DFT results

At the r²SCAN+rVV10 level, the reaction SbH3(g) → SbH2* + H* (dissociative adsorption; SbH2 goes to the Al atom and H to the As atom) at two bonded surface atoms (bare Al and bare As) on AlAs(110) (clean surface) (1.36 nm² surface cell) (remark: its k-points omit Γ, so the gap may be too wide) shows a theoretical gap between the highest occupied and lowest unoccupied levels of the unreacted thin slab (surface states included) of 1.85 eV, a theoretical HOMO–LUMO gap of the thin slab at the TS (including surface states) of 1.79 eV and a theoretical final-state thin-slab band gap (products adsorbed, surface states included) of 1.84 eV.
According to r²SCAN+rVV10, the etch step SF4(g) → F (on 1 Sn) + SF3 (on 1 O) (SF4 breaking its S-F bond) on clean rutile-type SnO₂(110) (1.29 nm² supercell) (remark: sensitive to the slab's thickness) has a theoretical gap between the highest occupied and lowest unoccupied levels of the thin slab before reaction, including surface states of 1.39 eV and a theoretical electronic band gap of the product-adsorbed thin slab, with surface states included of 1.43 eV.
According to HSE06-D3(BJ)//r²SCAN+rVV10, the reaction Zr-O-H* + GaMe3 → Zr-O-GaMe2* + CH4 (next cycle's ligand exchange; following O-H* + ZrCl4 → O-ZrCl3* + HCl and then O-ZrCl3* + H2O → O-ZrCl2(OH)* + HCl and then O-ZrCl2(OH)* + H2O → O-ZrCl(OH)2* + HCl and then O-ZrCl(OH)2* + H2O → O-Zr(OH)3* + HCl; the grafted Zr is bonded to one O and one OH of the surface) on hydroxylated α-cristobalite SiO₂(101) (single silanols, 4.9 OH/nm²) (1.63 nm² surface cell) has a theoretical gap between the highest occupied and lowest unoccupied levels of the unreacted thin slab (surface states included) of 7.47 eV, a position of the slab's highest filled level on the vacuum scale prior to the reaction step of -8.60 eV, an E_LUMO − E_vac of the slab before reaction of -1.13 eV, a theoretical HOMO–LUMO gap of the thin slab at the TS (including surface states) of 5.95 eV, a theoretical thin-slab Eg including surface states after reaction and desorption of any gaseous byproduct of 5.92 eV and a slab HOMO energy vs. vacuum after reaction (any gas-phase product removed) of -7.31 eV.
At the HSE06-D3(BJ)//r²SCAN+rVV10 level, the etch step (*Ge)3GeBr + H(g) → (*Ge)2GeHBr + *Ge• (H• breaking the Ge-Ge back bond) on (111) surface of germanium with every outermost atom terminated by a single bromine atom (1.25 nm² supercell) (remark: its k-points omit Γ, so the gap may be too wide; the saddle may be that of another motion) shows a theoretical HOMO–LUMO gap of the thin slab at the transition state, including surface states of 1.57 eV.
At the HSE06-D3(BJ)//r²SCAN+rVV10 level, a neutral Y atom on Al's site in H-covered AlN(000-1) (H on three top atoms in four, 1.00 nm² cell) (remark: its k-points omit Γ, so the gap may be too wide) shows a theoretical gap of the thin slab with its surface states with Y in the second atomic layer of 3.89 eV, a slab HOMO w.r.t. the vacuum level, Y in the second atomic plane of -4.56 eV and a LUMO level of the slab with Y one layer below the top atomic layer (vacuum level = 0) of -0.67 eV.
According to HSE06-D3(BJ)//r²SCAN+rVV10, the reaction Ga-N-H* + Ti(NMe2)4 → Ga-N-Ti(NMe2)3* + HNMe2 (next cycle's ligand exchange; following N-H* + GaMe3 → N-GaMe2* + CH4 and then N-GaMe2* + NH3 → N-GaMe(NH2)* + CH4 and then N-GaMe(NH2)* + NH3 → N-Ga(NH2)2* + CH4; the grafted Ga is bonded to one N and one NH2 of the surface) on β-Si₃N₄(0001) terminated with 6.0 NH₂ and 6.0 NH groups per nm² (1.50 nm² surface cell) has a theoretical gap between the highest occupied and lowest unoccupied levels of the unreacted thin slab (surface states included) of 4.24 eV, a position of the slab's highest filled level on the vacuum scale prior to the reaction step of -5.11 eV, an E_LUMO − E_vac of the slab before reaction of -0.86 eV, a theoretical HOMO–LUMO gap of the thin slab at the TS (including surface states) of 3.40 eV, a theoretical thin-slab Eg including surface states after reaction and desorption of any gaseous byproduct of 3.85 eV and a slab HOMO energy vs. vacuum after reaction (any gas-phase product removed) of -5.10 eV.
At the HSE06-D3(BJ)//r²SCAN+rVV10 level, the etch step (*Si)(*SiH)2Si• + F2(g) → (*Si)(*SiH)2SiF + F(g) (the dangling bond taking F from F2) on Si(110), with one H on each top Si atom (1.25 nm² cell) (remark: its k-points omit Γ, so the gap may be too wide) shows a theoretical gap between the highest occupied and lowest unoccupied levels of the thin slab before reaction, including surface states of 1.57 eV, a vacuum-referenced highest occupied eigenvalue of the slab prior to the step of -5.28 eV and a vacuum-aligned LUMO level of the starting slab of -3.71 eV.
At the r²SCAN+rVV10 level, the etch step (*C)2(*CH)CH + HCl(g) → (*C)2CHCl + *CH2 (HCl breaking the C-C dimer bond) on diamond(100)-(2×1), with one H on each dimer atom (1.01 nm² supercell) (remark: its k-points omit Γ, so the gap may be too wide) shows a theoretical gap between the highest occupied and lowest unoccupied levels of the thin slab before reaction, including surface states of 4.36 eV and a theoretical electronic band gap of the product-adsorbed thin slab, with surface states included of 4.20 eV.
According to HSE06-D3(BJ)//r²SCAN+rVV10, the reaction H2O(g) → OH* + H* (dissociative adsorption; OH goes to the In atom and H to the P atom) at two top atoms that face each other across a trough (bare In and bare P) on InP(110) (clean surface) (1.47 nm² surface cell) (remark: its k-points omit Γ, so the gap may be too wide) has a theoretical gap between the highest occupied and lowest unoccupied levels of the unreacted thin slab (surface states included) of 2.37 eV, a position of the slab's highest filled level on the vacuum scale prior to the reaction step of -5.83 eV, an E_LUMO − E_vac of the slab before reaction of -3.46 eV, a theoretical HOMO–LUMO gap of the thin slab at the TS (including surface states) of 2.36 eV and a theoretical final-state thin-slab band gap (products adsorbed, surface states included) of 2.34 eV.
At the HSE06-D3(BJ)//r²SCAN+rVV10 level, the reaction O-H* + Ti(NMe2)4 → O-Ti(NMe2)3* + HNMe2 (first ligand exchange) on (001) surface of monoclinic ZrO₂, hydroxylated with 7.5 bridging OH per nm² (1.07 nm² surface cell) shows a theoretical gap between the highest occupied and lowest unoccupied levels of the unreacted thin slab (surface states included) of 5.52 eV, a position of the slab's highest filled level on the vacuum scale prior to the reaction step of -7.86 eV, an E_LUMO − E_vac of the slab before reaction of -2.33 eV, a theoretical thin-slab Eg including surface states after reaction and desorption of any gaseous byproduct of 3.81 eV, a slab HOMO energy vs. vacuum after reaction (any gas-phase product removed) of -5.56 eV and an E_LUMO − E_vac of the slab after reaction, with any gaseous byproduct removed of -1.75 eV.
At the r²SCAN+rVV10 level, the reaction O-H* + Sn(tBu)(NMe2)3 → O-Sn(tBu)(NMe2)2* + HNMe2 (first ligand exchange) on amorphous InGaZnO₄ with 6.9 × 10¹⁴ OH groups/cm² (1.16 nm² surface cell) (remark: one patch of a glass that a learned potential made) shows a theoretical gap between the highest occupied and lowest unoccupied levels of the unreacted thin slab (surface states included) of 1.87 eV, a theoretical HOMO–LUMO gap of the thin slab at the TS (including surface states) of 1.32 eV and a theoretical thin-slab Eg including surface states after reaction and desorption of any gaseous byproduct of 1.85 eV.
According to HSE06-D3(BJ)//r²SCAN+rVV10, a neutral S atom on C's site in 4H-SiC(112̄0) surface covered with H atoms (1.07 nm² surface cell) (remark: its k-points omit Γ, so the gap may be too wide) has a theoretical gap of the thin slab with its surface states with S in the second atomic layer of 1.57 eV, a slab HOMO w.r.t. the vacuum level, S in the second atomic plane of -4.23 eV, a LUMO level of the slab with S one layer below the top atomic layer (vacuum level = 0) of -2.66 eV, a theoretical gap of the thin slab with its surface states (with S in the third atomic layer) of 1.39 eV, a highest occupied level of the slab (with S in the third atomic layer, relative to vacuum) of -3.22 eV and a lowest unoccupied level of the slab (with S in the third atomic layer, relative to vacuum) of -1.84 eV.
According to r²SCAN+rVV10, the etch step *Ga + *NH + HF(g) + H2O(g) → *Ga-F + *NH-H + H2O(g) (HF splitting its H-F bond over Ga and NH, with H2O as the proton's relay) on GaN(10-10), with one NH2 on each top Ga and one H on each top N (0.99 nm² cell) has a theoretical gap between the highest occupied and lowest unoccupied levels of the thin slab before reaction, including surface states of 2.56 eV, a theoretical HOMO–LUMO gap of the thin slab at the transition state, including surface states of 2.42 eV and a theoretical band gap Eg of the thin slab after reaction (surface states included, any gas-phase product removed) of 2.53 eV.
According to HSE06-D3(BJ)//r²SCAN+rVV10, the etch step (*Si)GeF3 + *Ge-F → *Si + *Ge + GeF4(g) (GeF4 leaving, with a neighbour's F; once the site has reacted with 2 F2) on fluorine-passivated Si₀.₅Ge₀.₅(100)-2×1 surface with a single F bonded to every dimer atom (at the Ge that starts bonded to F at 1.70, F at 1.76, F at 1.76, F at 2.27 and Si at 2.37 Å, whose 2.37 Å bond breaks, 1.22 nm² cell) (remark: its k-points omit Γ, so the gap may be too wide; one random arrangement of the alloy) has a theoretical gap between the highest occupied and lowest unoccupied levels of the thin slab before reaction, including surface states of 2.08 eV, a vacuum-referenced highest occupied eigenvalue of the slab prior to the step of -7.63 eV and a vacuum-aligned LUMO level of the starting slab of -5.55 eV.
According to HSE06-D3(BJ)//r²SCAN+rVV10, the etch step CH3F(g) → CH3 (on 1 O) + F (on 3 Y) (CH3F breaking its C-F bond) on pristine bixbyite Y₂O₃(111) (1.94 nm² supercell) has a theoretical gap between the highest occupied and lowest unoccupied levels of the thin slab before reaction, including surface states of 4.36 eV, a vacuum-referenced highest occupied eigenvalue of the slab prior to the step of -6.38 eV, a vacuum-aligned LUMO level of the starting slab of -2.01 eV, a theoretical HOMO–LUMO gap of the thin slab at the transition state, including surface states of 2.63 eV and a theoretical electronic band gap of the product-adsorbed thin slab, with surface states included of 4.38 eV.
At the HSE06-D3(BJ)//r²SCAN+rVV10 level, the etch step (*Si)3CH + NF2(g) → (*Si)3C• + NHF2(g) (NF2• taking H) on 4H-SiC(0001̄):H (1 H per top C) (0.98 nm² supercell) (remark: on the hexagonally stacked one of this polytype's two terraces) shows a theoretical gap between the highest occupied and lowest unoccupied levels of the thin slab before reaction, including surface states of 3.52 eV, a vacuum-referenced highest occupied eigenvalue of the slab prior to the step of -4.48 eV, a vacuum-aligned LUMO level of the starting slab of -0.96 eV, a theoretical HOMO–LUMO gap of the thin slab at the transition state, including surface states of 1.20 eV, a theoretical band gap Eg of the thin slab after reaction (surface states included, any gas-phase product removed) of 1.83 eV and a slab HOMO energy vs. vacuum after reaction, with any gas-phase product removed of -4.55 eV.
At the HSE06-D3(BJ)//r²SCAN+rVV10 level, the reaction Ta(NtBu)(NEt2)3 → Ta(NtBu)(NEt2)2* + NEt2* (dissociative adsorption) on bare α-Al2O3(0001) (1.37 nm² surface cell) shows a theoretical gap between the highest occupied and lowest unoccupied levels of the unreacted thin slab (surface states included) of 6.16 eV, a position of the slab's highest filled level on the vacuum scale prior to the reaction step of -7.43 eV, an E_LUMO − E_vac of the slab before reaction of -1.27 eV, a theoretical HOMO–LUMO gap of the thin slab at the TS (including surface states) of 3.83 eV and a theoretical final-state thin-slab band gap (products adsorbed, surface states included) of 3.63 eV.
According to HSE06-D3(BJ)//r²SCAN+rVV10, the reaction SiH2Cl2(g) + H* → SiH2Cl* + HCl(g) (exchange with a surface group; the molecule's Cl atom bonds to the surface group's H atom, and the rest of the molecule stays on the surface) at a surface N atom on H-covered AlN(000-1) (H on three top atoms in four, 1.00 nm² cell) (remark: its k-points omit Γ, so the gap may be too wide) has a theoretical gap between the highest occupied and lowest unoccupied levels of the unreacted thin slab (surface states included) of 4.06 eV, a position of the slab's highest filled level on the vacuum scale prior to the reaction step of -4.77 eV, an E_LUMO − E_vac of the slab before reaction of -0.71 eV, a theoretical HOMO–LUMO gap of the thin slab at the TS (including surface states) of 4.82 eV, a theoretical thin-slab Eg including surface states after reaction and desorption of any gaseous byproduct of 4.45 eV and a slab HOMO energy vs. vacuum after reaction (any gas-phase product removed) of -5.34 eV.
At the r²SCAN+rVV10 level, the etch step PF3(g) → F (on 2 Mg) + PF2 (on 2 Mg and 1 O), with the surface's Mg-O parted (PF3 breaking its P-F bond) on MgO(100) (clean surface) (1.41 nm² supercell) shows a theoretical gap between the highest occupied and lowest unoccupied levels of the thin slab before reaction, including surface states of 4.07 eV.